DFT results

We ran r2SCAN+rVV10 on orthorhombic TlCaI$_{3}$ (Pnma, orthorhombic) and found that its density is 5.25 g/cm³, its energy above competing phases is 15 meV/atom and its cohesive energy is 3.18 eV/atom.
We ran r²SCAN on monoclinic Li$_{2}$Mn$_{2}$OTe$_{2}$ (P2$_{1}$/m, monoclinic) and found that its net magnetic moment is 0.00 μB/atom.